a-InGaZnO₄ (low density, 4.75 g/cc), Zn atom (bonded to 4 O; 3.86 Å from the defect) at interstitial H (charge -1; as a hydroxyl; nearest metals Zn at 2.5 Å, In at 2.9 Å, Ga at 3.3 Å, Ga at 3.4 Å and Zn at 3.6 Å) by LAK on r2SCAN geometries (remark: such values missed their lab check; a learned potential made the glass; it may ionize in a larger cell; metals trap two of the electrons, and in HSE06 such forms are almost never as stable as charge +1) -> C_Q (e²qQ/h) of ⁶⁷Zn 10.5 MHz